- WMoTe2S2, two-dimensional crystal: DFT (PBEsol) (remark: doubtful) mixing enthalpy ΔH_mix with respect to WMoTe4 and WMoS4 in the same 2D structure -86.53 meV per atom
- WMoTe3S, two-dimensional crystal: PET-OMat-S (machine-learned potential) mixing enthalpy ΔH_mix with respect to WMoTe4 and WMoS4 in the same 2D structure -25.37 meV per atom
- WMoTeS3, two-dimensional crystal: LAK (remark: doubtful: it includes the strain energy of another functional's geometry) mixing enthalpy ΔH_mix with respect to WMoTe4 and WMoS4 in the same 2D structure 32.20 meV per atom